Crystal; Space group; Case; Method; Remark; Surface energy [J m⁻²]
EuGe2-type SrGe2(11-20) surface; -; 10.3 Å thin film; revTPSS; doubtful: it includes the strain energy of another functional's geometry; 0.6
rock-salt ScN(1 1 0) surface; -; 15.8 Å thin film; MACE-MPA-0 (machine-learned potential); -; 2.6
delta′-NbN; P63/mmc; (10-10) surface, 7.7 Å film; DFT (PBE); doubtful: it includes the strain energy of another functional's geometry; 2.1
Mg3Sc; Pm-3m; (111) surface, 7.8 Å film; WC; doubtful: it includes the strain energy of another functional's geometry; 0.9
AcH2(1 1 1) surface; #225; 6.7 Å thin film; LDA+SOC; -; 0.8
collapsed tetragonal Fe2CaAs2(1 0 0) surface; -; 5.9 Å thin film; optB88-vdW; doubtful: it includes the strain energy of another functional's geometry; 1.7
lautite (CuAsS); #62; (1 0 0) slab, 11.4 Å thin film; PET-OMAD-S (machine-learned potential); -; 0.4
TiFeB2; Pmn21; (110) surface, 8.0 Å film; SevenNet-l3i5 (machine-learned potential); not the ground state; 2.5
ordered In0.2Ga0.8P(0 1 0) surface; #8; 5.8 Å thin film; PET-MAD-S 1.6 (machine-learned potential); -; 0.9
GaN; R-3m; (11-20) surface, 6.3 Å film; DFT (PBEsol); -; 1.6
Al3Sb2P(1 0 0) surface; #36; 12.5 Å thin film; MACE-MPA-0 (machine-learned potential); -; 0.5
NiPdGe2(1 0 0) surface; #31; 5.3 Å thin film; r2SCAN meta-GGA; doubtful: it includes the strain energy of another functional's geometry; 1.3
Co3Ru4(11-20) surface; #166; 6.5 Å thin film; DFT (PBEsol); -; 3.0
InAlSb2; R3m; (11-20) surface, 4.5 Å film; DFT (PBE); doubtful: it includes the strain energy of another functional's geometry; 0.4
alpha-PbO2(1 0 0) surface; -; 7.6 Å thin film; PET-OMat-S+D3(BJ) (machine-learned potential); -; 1.3
TaLaO4(0 1 0) surface; #15; 5.7 Å thin film; r2SCAN meta-GGA; -; 1.1
Pb3Y(1 1 1) surface; #221; 14.1 Å thin film; r2SCAN meta-GGA; -; 0.4
B27 TiSi(1 0 0) surface; -; 9.8 Å thin film; PET-OMat-S (machine-learned potential); -; 2.3
Mo3W2Ta(0 1 0) surface; #35; 4.5 Å thin film; MACE-MPA-0 (machine-learned potential); -; 2.8
Mg2CaSb2(10-11) surface; #164; 14.2 Å thin film; r2SCAN meta-GGA; -; 0.8
hexagonal Pd2Ge; P-62m; (10-10) surface, 5.8 Å film; DFT (PBEsol); -; 1.6
AlPO4(0 0 1) surface; #4; 13.4 Å thin film; DFT (PBEsol); -; 0.9
FeBC(10-10) surface; #186; 9.4 Å thin film; MACE-MPA-0 (machine-learned potential); -; 1.7
L12 Ir3Ta(1 1 1) surface; #221; 9.1 Å thin film; MACE-MPA-0 (machine-learned potential); -; 2.7